Calculated properties

We ran GGA-PBEsol on titanium monosilicide (TiSi) (Cmmm) (+0.75% biaxial strain in the (001) plane) (remark: without LO-TO splitting) and found that its top zone-centre optical mode is 362 cm-1.
When ordered SnS0.2Te0.8 (I4/mmm) (+0.5% biaxial strain in the (001) plane) is calculated with PET-OMAD-S (machine-learned potential), the strain energy is 0.544 meV/atom and the average in-plane stress (tensile positive) is 0.595 GPa.
When a two-dimensional (2D) nanosheet of MoSSe is calculated with GGA-PBEsol, the mean distance to the closest neighbouring atom is 2.435 angstrom, the thickness t measured between outermost atomic centres is 3.225 angstrom, the a is 3.203 angstrom and the average nearest-neighbor distance at the 6-coordinate Mo site is 2.455 angstrom.
We ran PBE+D3(BJ) on AsSbSe2Te (R3m) and found that its calculated minimum direct band gap is 0.277 eV.
We ran GGA-PBEsol on Co3FeSi4 (R3) and found that its density ρ is 6.745 g cm⁻³, its mean distance to the closest neighbouring atom is 2.286 angstrom, its a is 6.222 angstrom, its c-axis length is 7.600 angstrom and its average nearest-neighbor distance at the 13-coordinate Co site is 2.515 angstrom.
We ran GGA-PBEsol on ordered In0.5Ga0.5N (P3m1) (at 6 GPa) and found that its a is 3.308 angstrom, its c-axis length is 5.438 angstrom, its density ρ is 6.849 g cm⁻³ and its mean distance to the closest neighbouring atom is 1.970 angstrom.
We ran r²SCAN on a two-dimensional (2D) nanosheet of NbW3Se8 (remark: doubtful: the average over energy may be far from the value at the Fermi level itself, and can even change the other way) and found that its average DOS within approximately ±0.2 eV of the Fermi level is 0.412 states/eV per atom.
We ran r²SCAN on SnSi5 (P21/m) (+1% biaxial strain in the (001) plane) and found that its mean atomic volume is 22.6 Å³ per atom.